Computed values

With r2SCAN+rVV10, we obtain for cluster of 5 Ru atoms on Pt(111) (lowest-energy structure found, unreacted with the surface) (remark: this method missed its lab check; includes a change of the slab's own moment; the program warned about an electronic state) a binding energy per atom against isolated adatoms (positive if bound) of 0.51 eV and an energy to detach one atom as an isolated adatom of 0.91 eV.

Calculations on wurtzite-type Al<sub>0.83</sub>Sc<sub>0.17</sub>N with gallium substituted on 8.33% of the cation sites (zero external stress, single Al<sub>36</sub>Sc<sub>8</sub>Ga<sub>4</sub>N<sub>48</sub> SQS cell, concerted ferroelectric switching via layered hexagonal geometry) with r²SCAN (remark: not checked against measurements) yield a switching barrier of 183.9 meV per formula unit and an energy of the reversed state relative to the start, with the dopants left in place of 1.6 meV per formula unit.

Calculations on a free-standing (101) film of 3 cation layers cut from monoclinic (P21/c) ZrO2 (bare) with r2SCAN+rVV10 (remark: the same calculation in HSE06 missed its lab check; it may have no barrier to the lower form; only metastable; the k-mesh can miss a band edge) yield an ionisation energy (from the bulk band edge, mean of both faces) of 7.56 eV.

With HSE06 + Boltzmann transport with a constant relaxation time, we obtain for Lu<sub>3</sub>BC<sub>3</sub> (Cmcm, no. 63) (r2SCAN-relaxed structure, a < b < c) (remark: the same calculation in r2SCAN missed its lab check on Hall coefficients for a constant mean free path) an ordinary weak-field Hall coefficient at 295 K (negative if electron-like) (field along a) of -27.6 ×10⁻¹⁰ m³/C, an ordinary weak-field Hall coefficient at 295 K (negative if electron-like) (field along b) of -28.9 ×10⁻¹⁰ m³/C, an ordinary weak-field Hall coefficient at 295 K (negative if electron-like) (field along c) of 56.2 ×10⁻¹⁰ m³/C and an ordinary weak-field Hall coefficient at 295 K (negative if electron-like) (averaged over directions) of -0.096 ×10⁻¹⁰ m³/C.

Calculations on the reaction AlHF* → AlH* + F* on Al-terminated RuAl(100) with harmonic transition-state theory on optB88-vdW//rev-vdW-DF2 (remark: the same calculation in rev-vdW-DF2 missed its lab check on barriers) yield a log10 of the forward rate constant in s⁻¹ (200 °C) of 7.5, a log10 of the forward rate constant in s⁻¹ (300 °C) of 8.5, a log10 of the forward rate constant in s⁻¹ (400 °C) of 9.2 and a log10 of the backward rate constant in s⁻¹ (300 °C, per site at unit coverages) of 10.2.

Calculations on tricarbonyl(trimethylenemethane)ruthenium adsorbed on a full inhibitor layer of acetic acid (bound by AcOH → C2H3O2* + H*; 3.2 per nm²) on clean C54-TiSi<sub>2</sub>(001) (1.57 nm² supercell) with optB88-vdW//r2SCAN+rVV10 (remark: not checked against measurements; the slab has a lower form) yield a molecular adsorption energy (negative if bound) of -0.89 eV.

With transition-state theory on HSE06//r2SCAN+rVV10 with r2SCAN+rVV10's prefactor, we obtain for a single Ir adatom on Si(111), with one Cl on each top Si atom (remark: the same calculation in r2SCAN+rVV10 missed its lab check on barriers; it lies within the top layers, so is no ordinary adatom; the saddle lies beneath the surface; may depend on the cell and k-mesh) a rate per path of hopping in the easiest direction (25 °C) of 99000 s⁻¹, a rate per path of hopping in the easiest direction (100 °C) of 3e+06 s⁻¹, a rate per path of hopping in the easiest direction (250 °C) of 1.4e+08 s⁻¹ and a rate per path of hopping in the easiest direction (400 °C) of 1.2e+09 s⁻¹.

With scalar-relativistic LDA, we obtain for an isolated neutral Cd–Te atom pair (classical trajectories on the repulsive branch of the lowest potential curve found, at the stated c.m. energy) (remark: not checked against measurements) a momentum-transfer cross section (at 100 eV) of 5.37 Å², a momentum-transfer cross section (at 300 eV) of 3.56 Å², a momentum-transfer cross section (at 1000 eV) of 2.03 Å² and a momentum-transfer cross section (at 3000 eV) of 1.10 Å².

Calculations on a Ga atom (bonded to 5 O at 1.85 to 2.07 Å) in In-Ga-Zn oxide (amorphous, 1:3:2 metal atomic ratio) (sample 1, generated by quenching, no defect introduced) with r2SCAN with semicore states (remark: such values missed their lab check; a learned potential made the glass) yield a quadrupole coupling C_Q of ⁷¹Ga of 12.5 MHz.

With r²SCAN, we obtain for polar orthorhombic (Pca21) Hf0.5Zr0.5O2 with Ca on 3.12% of the cation sites, compensating vacancies on 1.56% of the O sites and uncompensated vacancies on 1.56% of the O sites (stress-free, one quasi-random Zr16Hf15CaO62 cell, uniform polarization reversal with the polar and spacer layers swapping roles) (remark: not checked against measurements) a switching barrier of 51.5 meV per formula unit, an energy of the reversed state relative to the start, with the dopants left in place of 21.3 meV per formula unit and a spontaneous polarization (half the charge switched along c) of 46.7 μC/cm².

With r2SCAN+rVV10, we obtain for the reaction O-H* + MoOCl4 → O-MoOCl3* + HCl on amorphous Ta<sub>2</sub>O<sub>5</sub> with 4.7×10¹⁴ OH/cm² (1.27 nm² supercell) (remark: not checked against measurements; one patch of a glass that a learned potential made; other bonds change too; the slab has a lower form) a reaction energy (from the separated reactants to the adsorbed products) of -1.84 eV, a reaction energy (from the separated reactants to the separated products) of -1.34 eV and a desorption energy of the gaseous product of 0.50 eV.

Calculations on a Ga atom (bonded to 4 O; 2.86 Å from the defect) at an O vacancy (charge +2; the missing O was bonded to 2 In and 1 Ga; nearest metals In at 2.5 Å, In at 2.6 Å, Ga at 2.9 Å, Ga at 3.1 Å and In at 3.5 Å) in a-InGaO (In:Ga = 3:1) with LAK on r2SCAN geometries (remark: such values missed their lab check; a learned potential made the glass) yield a quadrupole coupling C_Q of ⁷¹Ga of -9.1 MHz.

With r²SCAN, we obtain for N on O's site in amorphous In-Ga-Zn oxide (In:Ga:Zn = 4:2:3) (at an O site originally bonded to In at 2.07 Å, In at 2.10 Å, In at 2.17 Å) (remark: a learned potential made the glass; not checked against measurements, and a related check on crystals missed; one site in one model) a transition level above valence band (+1/-1) of 0.79 eV.

With scalar-relativistic MP2, we obtain for an isolated neutral H–K atom pair (lowest state found, E(AB) − E(A) − E(B)) (remark: not checked against measurements) an interaction energy (0.3 Å apart) of 239.5 eV, an interaction energy (0.35 Å apart) of 174.8 eV, an interaction energy (0.4 Å apart) of 129.2 eV, an interaction energy (0.45 Å apart) of 96.50 eV, an interaction energy (0.5 Å apart) of 72.87 eV and an interaction energy (0.6 Å apart) of 43.19 eV.

Calculations on CO<sub>2</sub> adsorbate on non-crystalline SiO<sub>2</sub> with an areal density of 4.1 OH groups per nm² (coverage 0.69 per nm², reacted: its C on 1 O, 1 of its O on 1 Si, inserted into a surface bond, and in the surface 1 Si-O bond opened) with ωB97M-V//r2SCAN+rVV10 (remark: the same calculation in r2SCAN+rVV10 missed its lab check; one small patch, and a learned potential made the glass; the surface is metastable, as it has a lower form; other products may be lower) yield a reactive adsorption energy from the gas (negative if exothermic) of -0.50 eV.

Calculations on interstitial Ru in monoclinic HfO2 (P21/c) (charge +3, spin 1/2, about Ci symmetry) with HSE06 yield a net spin on all the Hf atoms of 0.00 electrons, a net spin on all the O atoms of 0.20 electrons and a net spin on all the Ru atoms of 0.80 electrons.

Calculations on Ga substituting for Cu at an extrinsic stacking fault (ESF) on (111) in Cu (copper) (Fm-3m, no. 225) with r²SCAN (remark: this method missed its lab check) yield a change in the fault energy per 1% of sites (estimated for a dilute random solution) of -5.9 mJ/m².

With ωB97M-V//ωB97X-D3(BJ), we obtain for the gas-phase ion-pair formation e⁻ + Ir(thd)(CO)2 → Ir(CO)2⁻ + thd⁺ (rearranged) + e⁻ (thd: 2,2,6,6-tetramethyl-3,5-heptanedionato) (remark: not checked against measurements) a thermochemical threshold energy at 0 K of 8.91 eV.

With r²SCAN, we obtain for an In atom (bonded to 6 O; 3.83 Å from the defect) at an O vacancy holding one H (charge +1; as H on metal; the missing O was bonded to 2 In and 2 Ga; nearest metals In at 2.0 Å, Ga at 2.3 Å, In at 2.3 Å, Ga at 2.4 Å and In at 2.9 Å) in In-Ga-Zn oxide (amorphous, 3:2:1 metal atomic ratio) (remark: not checked against measurements; a learned potential made the glass; without the cell's charged background, about 0.2 eV higher per unit of positive charge; with the core hole its sign may differ) an initial-state In 1s binding-energy shift (relative to its element's mean in the defect-free film) of -0.22 eV and an initial-state In 1s binding-energy shift (relative to the same atom without the defect) of 0.10 eV.

Calculations on N at an interstitial site in cubic boron arsenide with HSE06 yield a distance from the N atom to its nearest neighbour, B (charge +1) of 1.38 Å, a distance from the N atom to its nearest neighbour, B (charge 0) of 1.39 Å and a distance from the N atom to its nearest neighbour, B (charge -1) of 1.38 Å.

With ωB97M-V without VV10//ωB97X-D3(BJ), we obtain for gaseous GaMe(OSiMe3) (name: methyl(trimethylsiloxo)gallium) a dipole moment of 1.11 D.

With HSE06 on r2SCAN geometries, we obtain for a Ga atom (bonded to 4 O; 2.43 Å from the defect) at interstitial H (charge -1; as a hydroxyl; nearest metals Ga at 2.4 Å, Zn at 2.5 Å, Zn at 2.6 Å, In at 2.7 Å and In at 2.8 Å) in a-InGaZnO<sub>4</sub> cooled at a rate of 3 × 10¹² K/s (remark: such values missed their lab check; a learned potential made the glass; metals trap two of the electrons, and in HSE06 such forms are almost never as stable as charge +1; includes a lasting rearrangement of the glass) a quadrupole coupling C_Q of ⁷¹Ga of -15.1 MHz.

With r²SCAN, we obtain for YPtP (P-6m2, no. 187) (at the r2SCAN equilibrium geometry) a ballistic conductance per area (across the (0001) plane) of 0.402 ×10¹⁵ S/m², a ballistic conductance per area (across the (10-10) plane) of 0.389 ×10¹⁵ S/m², a ballistic conductance per area (across the (11-20) plane) of 0.386 ×10¹⁵ S/m² and a ballistic conductance per area (across the (10-11) plane) of 0.444 ×10¹⁵ S/m².

Calculations on the complex formed by O-site N and Sn-site Sb in rutile tin dioxide (charge 0, atom: N with 1 Sb at 1.96 Å and 2 Sn at 2.03 to 2.04 Å, part of the defect) with r²SCAN yield a Bader charge of N (ground state) of -1.55 e.